Computed values

Ga2PAs (#8), ε_[001] = +0.8%, uniaxial by GFN1-xTB (tight binding) => strain energy per atom 0.362 meV/atom, σ_uniaxial (tensile > 0) 0.633 GPa
Fe3Co (#123), -1.5% biaxial strain parallel to (001) by PBEsol (remark: doubtful) => strain energy per atom 4.395 meV/atom
sodium metaniobate (#160), +1.5% biaxial strain parallel to (0001) by SevenNet-0 (machine-learned potential) => strain energy per atom 4.189 meV/atom, mean in-plane stress σ∥ (positive = tensile) 3.395 GPa
tungsten(IV) sulfide (#194), ε_[1-100] = +3%, uniaxial by PBE+D3(BJ) => strain energy per atom 10.90 meV/atom, σ_uniaxial (tensile > 0) 6.640 GPa